Simulation summary

formula  symmetry  method  theoretical maximum power conversion efficiency of a 0.5 μm thick solar cell from direct absorption [%]
C18H12Cl4  P21/c  r²SCAN+rVV10 shifted to the HSE06 gap  11.6
Cr$_2$KCl$_6$  P$\bar{3}$1m, no. 162  r²SCAN+U+rVV10 shifted to the HSE06 gap  5.8
Ga$_2$HgCsI$_8$  P$\bar{3}$, no. 147  r²SCAN+rVV10 shifted to the HSE06 gap  5.6
OsNa$_6$O$_6$  R$\bar{3}$, no. 148  r²SCAN shifted to the HSE06 gap  19.2